{"compound": "Sn2S3Se", "space_group": "Cm", "system": "sheet, 2 layers", "method": "GLLB-SC", "remark": "doubtful", "effective mass of electrons [m_e]": 0.38}
{"compound": "HfTiVN3", "space_group": "Imm2", "system": "(010) surface, 4.4 Å film", "method": "optB88-vdW", "remark": "doubtful", "total magnetic moment per atom [μB per atom]": 0.13}
{"compound": "zinc-blende CdTe", "space_group": "F-43m", "system": "Ag substituting for Cd, 1 in 16", "method": "GGA-PBEsol", "length of lattice vector a [angstrom]": 6.477, "mean distance between the dopant and its 4 nearest neighbours [angstrom]": 2.731, "per-atom volume change ΔV/V_0 [%]": -0.930}
{"compound": "Li₂TaNbO₆", "space_group": "R3", "method": "GGA-PBE", "ΔH_f [eV/atom]": -2.67}